DFT results

a-InGaZnO4 model prepared by cooling at 270 K/ps, Zn atom (neighbours O at 1.92, 1.97 and 1.98 Å; nearest metal Zn at 2.82 Å; 2.09 Å from the defect) at an O vacancy (charge +1; the missing O was bonded to 1 In, 1 Ga and 2 Zn; nearest metals Ga at 1.6 Å, Zn at 2.1 Å, In at 2.3 Å, Zn at 2.7 Å and Ga at 3.4 Å) by LAK on r²SCAN geometries (remark: a learned potential made the glass; the structure isn't a minimum in HSE06; this form is never the stable one in HSE06) => net s spin on the atom (in its PAW sphere) 0.021 electrons, net p spin on the atom (in its PAW sphere) 0.034 electrons, net d spin on the atom (in its PAW sphere) 0.011 electrons